Simulation summary

| Compound | Symmetry | System | Theory | Remark | Electron effective mass [m_e] |
|---|---|---|---|---|---|
| CdO2Sn | No. 74 | - | PBE+D3(BJ) | doubtful | 0.80 |
| GeLi2MoO6 | No. 148 | at 8 GPa | GGA-PBEsol | doubtful | 1.47 |
| BrI2Na3 | No. 123 | - | GGA-PBEsol | - | 0.26 |
| MgO6Sn5 | No. 99 | +1.6% biaxial strain in the (001) plane | r2SCAN+D3(BJ) | - | 0.37 |
| InGaN2 | P3m1 | - | AM05 | - | 0.05 |
| Al5As3P2 | No. 44 | - | GGA-PBEsol | doubtful | 0.31 |
| HfO8Si2Sn | No. 6 | - | GGA-PBEsol | - | 0.47 |
| MoO6W | No. 103 | - | LDA | doubtful | 0.23 |